Compound  Space group  System  Functional  Remark  Result
wurtzite-derived Zn2PN3  -  -  HSE06  -  HSE06 Fermi surface complexity factor for electrons 1; m_e* (HSE06, lightest direction) 0.32 m₀; effective mass m* of electrons along the axis of largest mass from the HSE06 hybrid functional 0.39 m₀; min[E_CB2(k) − E_CB1(k)] for k near the CBM (HSE06) 1.89 eV; assured electron Fermi-surface complexity factor N_v*K* at the HSE06 level 1; assured HSE06 electron DOS effective mass 0.34 m₀
Sc4CoGe8(013) slab  Pmm2, No. 25  no spin  r2SCAN  -  specific surface energy 1.06 J/m²
Zr8O2N3  C2/m, No. 12  -  linear response in r²SCAN  -  λ 0.56
monazite-type calcium sulfate  -  -  a photodiode's simulation (drift-diffusion, with HSE06's gap and AMSET on r²SCAN's bands)  for evenly absorbed light, since the calculation absorbs none  photodiode 3 dB bandwidth 0.39 GHz; J_sat 195.6 A/cm²